With PET-MAD-S 1.6 (machine-learned potential), we obtain for a neutral Vac<sub>Ta</sub> center in tetragonal HfTaV<sub>2</sub>Ge<sub>2</sub> [P4mm, #99] (24-atom cell, from the pure elements) an E<sub>f</sub> of 2.49 eV.
Calculations on a neutral N interstitial in Ni3N [P6322] (24-atom cell, N-rich) with GGA-PBEsol yield an E<sub>f</sub> of 1.57 eV.
With LAK, we obtain for a neutral Na<sub>Ba</sub> center in rhombohedral NaBa<sub>3</sub>SbO<sub>6</sub> [R-3c, #167] (44-atom cell, from the pure elements) (remark: doubtful: it includes the strain energy of another functional's geometry) an E<sub>f</sub> of 4.57 eV.
Calculations on a neutral Ni vacancy in TiPdNi4 [F-43m] (24-atom cell, from the pure elements) with r²SCAN yield an E<sub>f</sub> of 1.24 eV.
With PET-OMat-S (machine-learned potential), we obtain for a neutral V<sub>Ag</sub> center (site 2 of 3) in triclinic Ag<sub>5</sub>Zn<sub>2</sub>Ga<sub>4</sub> [P-1, #2] (33-atom cell, from the pure elements) an E<sub>f</sub> of 0.42 eV.
With r²SCAN, we obtain for a neutral Pd<sub>In</sub> center in tetragonal RhPd<sub>2</sub>In<sub>4</sub> [I4/mmm, #139] (28-atom cell, from the pure elements) an E<sub>f</sub> of -0.03 eV.
Calculations on a neutral Rh vacancy (next to 10 Mg) in Mg9LaRh3 [P-1] (26-atom cell, from the pure elements) with r2SCAN+SOC (remark: doubtful: it includes the strain energy of another functional's geometry) yield an E<sub>f</sub> of 2.07 eV.
Calculations on a neutral Ti<sub>Ga</sub> center in hexagonal Ti<sub>4</sub>GaSiC<sub>2</sub> [P-6m2, #187] (32-atom cell, from the pure elements) with r²SCAN yield an E<sub>f</sub> of 1.58 eV.
With HSE, we obtain for a neutral V<sub>C</sub> center (site 4 of 4) in trigonal Ti<sub>5</sub>NbAl<sub>2</sub>C<sub>4</sub> [P3m1, #156] (48-atom cell, from the pure elements) (remark: doubtful: it includes the strain energy of another functional's geometry) an E<sub>f</sub> of 2.66 eV.
Calculations on a neutral Cu vacancy (site 3 of 5) in Pt2NiAgCu8 [P2/m] (24-atom cell, from the pure elements) with r²SCAN yield an E<sub>f</sub> of 1.49 eV.
Calculations on a neutral Ti vacancy (site 2 of 2) in Ti4Pd5Zn [P4/mmm] (40-atom cell, from the pure elements) with BEEF-vdW (remark: doubtful: it includes the strain energy of another functional's geometry) yield an E<sub>f</sub> of 1.41 eV.
With vdW-DF-cx, we obtain for neutral antisite I on the Pd sublattice in rubidium hexaiodopalladate [I4/m] (36-atom cell, μi = μi(pure element)) (remark: doubtful: it includes the strain energy of another functional's geometry) an E<sub>f</sub> of 0.79 eV.
With GGA-PBEsol, we obtain for a neutral V<sub>S</sub> center in a sheet of HfZrS<sub>2</sub>Te<sub>2</sub> (36-atom cell, from the pure elements) an E<sub>f</sub> of 2.99 eV.
Calculations on a neutral Ge vacancy (3-fold site) in Ni2Zr3Ge4 [C2/m] (27-atom cell, from the pure elements) with HSE (remark: doubtful: it includes the strain energy of another functional's geometry) yield an E<sub>f</sub> of 2.90 eV.
Calculations on a neutral Co<sub>Mg</sub> center in cubic MgCo<sub>6</sub>GaC<sub>2</sub> [Fm-3m, #225] (40-atom cell, from the pure elements) with r²SCAN yield an E<sub>f</sub> of 0.68 eV.
With r2SCAN+D3(BJ), we obtain for a neutral Se-on-S antisite (site 3 of 3) in Hf5S3Se5Te2 [P3m1] (45-atom cell, from the pure elements) an E<sub>f</sub> of 0.45 eV.